First-principles data

a 3-atom Ru nanocluster on the (101) face of α-cristobalite SiO<sub>2</sub> carrying 2.4 Me3SiO groups/nm² and 2.4 OH groups/nm² (unreacted with the surface) was studied in rev-vdW-DF2 (remark: the same calculation in r2SCAN+rVV10 missed its lab check; may include a change of the surface itself; an atom lies within the surface; rests on an intact structure that is metastable against reacting with the surface; the flat form isn't level), where its energy of the heaped or upright form less the flat-lying form equals -0.01 eV.
a 6-atom indium cluster supported on monolayer PtSe<sub>2</sub> in the 1T phase (unreacted with the surface) was studied in HSE06+D3(BJ)//r2SCAN+rVV10 (remark: the same calculation in r2SCAN+rVV10 missed its lab check; the program warned about an electronic state), where its energy of the heaped or upright form less the flat-lying form equals 0.58 eV.
Within rev-vdW-DF2, Nb_2 on hydroxylated α-Al<sub>2</sub>O<sub>3</sub>(0001) (15.3 bridging OH nm⁻²) (unreacted with the surface) (remark: the same calculation in r2SCAN+rVV10 missed its lab check; may include a change of the surface itself; rests on an intact structure that is metastable against reacting with the surface) is found to have an energy of the heaped or upright form less the flat-lying form of 0.54 eV.
Within DFT-PBEsol, a supported Mg_6 cluster on bare TiN(100) (unreacted with the surface) (remark: the same calculation in r2SCAN+rVV10 missed its lab check; a larger cell may hold a lower, longer shape) is found to have an energy of the heaped or upright form less the flat-lying form of 0.47 eV.